DFT results

ordered Ta1.5Nb0.5Au3 [Amm2] | r2SCAN+SOC (remark: doubtful: it includes the strain energy of another functional's geometry) | mixing energy relative to Nb2Au3 and Ta2Au3 in the I4/mmm structure: -1.141 meV/atom